DFT results

B6Si in R-3m, No. 166; rSCAN; density of states N(E) averaged over approximately EF ± 0.4 eV 0.098 states/eV per atom
TiTeSe in Cm, No. 8; LDA (VWN); density of states N(E) averaged over approximately EF ± 0.4 eV 0.482 states/eV per atom
Sc3In3Sn2GeAl3 in P-1; DFT-PBEsol; density of states N(E) averaged over approximately EF ± 0.4 eV 0.439 states/eV per atom; Voigt–Reuss–Hill shear modulus 32.57 GPa; Young's modulus (Voigt–Reuss–Hill average) 85.42 GPa; frequency of the highest optical mode at Γ in the computed cell 249.5 cm⁻¹; E_mix (ref. ScInSnAl and ScInGeAl, both Pmmm) 5.017 meV/atom; νH 0.311
TiW2MoS2Se6 in Pmm2, No. 25; vdW-DF-cx; density of states N(E) averaged over approximately EF ± 0.4 eV 0.358 states/eV per atom
Cd5HgO6 in C2/m; optB88-vdW (remark: doubtful); density of states N(E) averaged over approximately EF ± 0.4 eV 0.291 states/eV per atom
Ti6Ga2BC in C2/m; MS-PBEl; density of states N(E) averaged over approximately EF ± 0.4 eV 0.656 states/eV per atom
Ba2Y2Li3Ag in I4mm, No. 107; r2SCAN+SOC; density of states N(E) averaged over approximately EF ± 0.4 eV 0.994 states/eV per atom; E_mix (ref. BaYAg2 and BaYLi2, both P4/mmm) -10.17 meV/atom
Si6GeCSn4 in C2, No. 5, under biaxial strain of +2.4% in the (001) plane; TPSS; density of states N(E) averaged over approximately EF ± 0.4 eV 0.150 states/eV per atom
SnSi4Ge2C3 in Cm, No. 8; vdW-DF3-opt1; density of states N(E) averaged over approximately EF ± 0.4 eV 0.091 states/eV per atom
Y5ScSe3S3 in Cm, No. 8; DFT-PBEsol; density of states N(E) averaged over approximately EF ± 0.4 eV 0.270 states/eV per atom; Voigt–Reuss–Hill shear modulus 54.46 GPa; Young's modulus (Voigt–Reuss–Hill average) 136.7 GPa; frequency of the highest optical mode at Γ in the computed cell 338.1 cm⁻¹; E_mix (ref. Sc2SeS and Y2SeS, both R3m) 16.54 meV/atom; νH 0.255
Ca3Pb6BiSb2 in C2/m, No. 12, with the lattice vectors of Ca3In6BiSb2; HISS; density of states N(E) averaged over approximately EF ± 0.4 eV 0.403 states/eV per atom
BaSrIn2N2 in Imma; SCAN+rVV10; density of states N(E) averaged over approximately EF ± 0.4 eV 0.200 states/eV per atom